{"compound": "LiZrRhSi", "space_group": "F-43m, #216", "method": "GGA-PBEsol", "average volume per atom [Å³ per atom]": 14}
{"compound": "HfTi2N2", "space_group": "C2/m", "method": "r2SCAN+SOC", "average volume per atom [Å³ per atom]": 12}
{"compound": "MnGaGe", "space_group": "P4/nmm", "system": "-1.2% biaxial strain in the (100) plane", "method": "PET-OMat-S (machine-learned potential)", "average volume per atom [Å³ per atom]": 15}
{"compound": "Cu2HgGeSSe3", "space_group": "Cm, #8", "method": "CAM-B3LYP", "average volume per atom [Å³ per atom]": 23}